formula, symmetry, theory, remark, result, expt.
LiEuPSe4, "Ama2, No. 40", rVV10, -, spin moment of Eu 6.72 μB, -
EuVO4, I41/amd, revPBE+D3, -, spin moment of Eu 6.00 μB, -
orthorhombic europium manganite, -, r2SCANh, -, spin moment of Eu 6.17 μB; spin moment of Mn 3.21 μB, -
Li2EuGeS4, "I-42m, No. 121", vdW-DF3-opt2, -, spin moment of Eu 6.78 μB, -
Eu3In2P4, "Pnnm, No. 58", vdW-DF-cx, -, spin moment of Eu 6.70 μB, -
EuZnGeS4, Fddd, r2SCAN+D4, -, spin moment of Eu 6.82 μB, -
EuF2 (europium difluoride), "Fm-3m, No. 225", HSE06+D3, -, spin moment of Eu 6.81 μB, -
EuCdGeS4, "Ama2, No. 40", revPBE, -, spin moment of Eu 6.83 μB, -
EuTiO3, Pm-3m, PBE+D3, -, spin moment of Eu 6.62 μB, -
EuZn2P2, "P-3m1, No. 164", RPBE, -, spin moment of Eu 6.76 μB, -
EuAuSb, "P63/mmc, No. 194", HSE06, -, spin moment of Eu 6.97 μB, -
EuB6 (europium hexaboride), "Pm-3m, No. 221", rVV10, -, spin moment of Eu 6.65 μB, -
K2EuSiSe5, P21/c, r2SCAN0, -, spin moment of Eu 6.95 μB, -
europium iron garnet (EuIG), -, HSE06, -, spin moment of Eu 5.92 μB; spin moment of Fe 4.03 μB, -
Eu2ZnGe2OS6, "P-421m, No. 113", PBE0, -, spin moment of Eu 6.88 μB, -
rocksalt europium(II) selenide, -, r2SCAN, -, spin moment of Eu 6.79 μB, "ordered moment 6.96 μB (NaCl type, for Eu, extrapolated to 0 K)"
KEuPSe4, "P21/m, No. 11", r2SCAN, -, spin moment of Eu 6.78 μB, -
orthorhombic europium trifluoride, -, r2SCAN+D4, -, spin moment of Eu 5.90 μB, -
EuGa2Se4, Fddd, HSE06, -, spin moment of Eu 6.95 μB, -
KEuGeS4, P21, PBEsol, -, spin moment of Eu 6.35 μB, -
scheelite-type europium(II) tungstate, -, PBE+D3, D3 may have made this false, spin moment of Eu 6.59 μB; spin moment of W 0.08 μB, -
EuIr2Si2, "I4/mmm, No. 139", vdW-DF2, -, spin moment of Eu 6.70 μB, -
Eu3S4 (trieuropium tetrasulfide), "I-43d, No. 220", BLYP, -, spin moment of Eu 6.46 μB, -
EuIn2As2, P63/mmc, HSEsol, -, spin moment of Eu 6.91 μB, -